First-principles data

crystal & space group & case & method & result \\
\hline
KRu4O8 & I4/m & - & r2SCAN & formation energy -1.26 eV/atom \\
gamma-iron orthosilicate & Fd-3m & double counting: following, kelvin: 600 & PBEsol+DMFT at 600 K, paramagnetic & paramagnet's gap by DMFT 3.3 eV; paramagnet's largest lasting local moment along one axis by DMFT 3.9 μB; largest instantaneous local moment along one axis by DMFT 3.88 μB \\
hexagonal Ca$_3$BiBO$_3$ & P6$_3$/mmc & - & PBE & density 4.23 g/cm³; energy above competing phases -25 meV/atom; cohesive energy 5.29 eV/atom \\
NbBe2H9 & P1 & - & PBE0 & magnetic moment 0.00 μB/atom \\
rhombohedral Eu$_3$Cu$_2$P$_3$ & R-3m & - & r2SCAN+U & energy of the trivalent state above the divalent one 0.26 eV per ion; shrinkage in volume from the divalent to the trivalent state 10.4 % \\
monoclinic KSbSe$_2$ & C2/c & - & HSE06 & calculated least direct gap 1.87 eV \\
Ba3SrHfSb2Se3 & R3m & - & HSE06 & volume 33.6 Å³/atom \\
Li2EuRh2 & I4/mmm & - & r2SCAN & volume 18.0 Å³/atom \\
monoclinic Rb$_2$K$_2$RhO$_4$ & C2/m & - & r2SCAN & largest atomic moment 1.34 μB; magnetisation 0.00 T; lead of parallel spins over the best other order -1 meV per magnetic atom \\
MnCrSBr2 & Cm & - & r2SCAN+rVV10 & density 4.44 g/cm³; cohesive energy 3.68 eV/atom \\
monoclinic Be$_3$H$_4$F$_2$ & C2 & - & r2SCAN & volume 8.8 Å³/atom \\
ThCr2Si2-type SrPd2Sb2 & I4/mmm & - & r2SCAN & magnetic moment 0.00 μB/atom \\